Calculated properties

Crystal	Space group	Theory	Remark	E_form [eV/atom]
AuCuGa₂Te₄	I4̄2m, tetragonal	optB88-vdW	-	-0.19
La₅LiS₈	I4̄, tetragonal	MACE-MPA-0 (machine-learned potential)	-	-2.10
Ag₂HgSnSe₄	I4̄2m, tetragonal	PBEsol	-	-0.21
Rh2PdAuNi4Ge4	I4mm	r²SCAN	-	-0.34
BaSrCu₄	Immm, orthorhombic	r²SCAN	-	-0.01
BaLaAg₂Sn₂	P3̄m1, trigonal	HSE06	doubtful: it includes the strain energy of another functional's geometry	-0.64
Sn₂ZnO₃	C2/m, monoclinic	MACE-MPA-0 (machine-learned potential)	-	-1.23
Ba₂AuSb	Fm3̄m, cubic	LDA	-	-0.93
AuMg₄	I4/mmm, tetragonal	MACE-MPA-0 (machine-learned potential)	-	-0.24
AgIn₃Sb₂Te₂	P4̄m2, tetragonal	PET-OMAD-S+D3(BJ) (machine-learned potential)	-	-0.04
ScRhPtIn	I4̄m2, tetragonal	RPA@r2SCAN	-	-0.94
In₃Al₂As₂Bi₃	Imm2, orthorhombic	r²SCAN	-	-0.16
Pb₄CGe₃	P4̄m2, tetragonal	HSE06	-	0.70
CsKO₂Cl	Cm, monoclinic	SOGGA	-	-1.24
Au₄Ge₄BiSb₃	P3m1, trigonal	PET-OMat-S (machine-learned potential)	doubtful: it relaxed to a cell whose proportions differ from the given one's by over 8%	0.06
InAlTe₃	P2₁/m, monoclinic	PET-OMAD-S+D3(BJ) (machine-learned potential)	doubtful: it relaxed to a cell whose proportions differ from the given one's by over 8%	-0.22
MgCd₄Se₄S	P1, triclinic	r2SCAN+D4	doubtful: it includes the strain energy of another functional's geometry	-0.91
LuAuO₂	P6₃/mmc, hexagonal	PBEsol	-	-2.22
Ru₃Al₅	Cmm2, orthorhombic	HSE06	doubtful: it includes the strain energy of another functional's geometry	-0.56
HgPbZn₃S₃Te₂	Cm, monoclinic	r²SCAN	-	-0.54
RhZn₂In	I4̄m2, tetragonal	SCAN	-	-0.27
SrAu₂Sn₂	I4/mmm, tetragonal	TPSS	-	-0.52
Ti2V	Cmcm	r2SCAN+SOC	-	0.11
Sr₂Ca	R3̄m, rhombohedral	r²SCAN	-	0.03
SrCuCl₄	I4/mcm, tetragonal	PBEsol	not the ground state	-1.52
Cs₂TiI₂Br₄	I4/mmm, tetragonal	LDA	-	-1.74
ZrPdAg₂	I4/mmm, tetragonal	PBEsol	-	-0.29
BaMgAg	P-6m2	HSE06	-	-0.15
BeCdZn₂Se₄	R3m, rhombohedral	HSE06	doubtful: it includes the strain energy of another functional's geometry	-0.79
Hf2SnN	R-3m	HSE06	-	-0.98
Al2S2Te	C2/m	PET-MAD-S 1.6+D3(BJ) (machine-learned potential)	-	-0.98
SrCaTe₂	R3̄m, rhombohedral	LDA	-	-1.75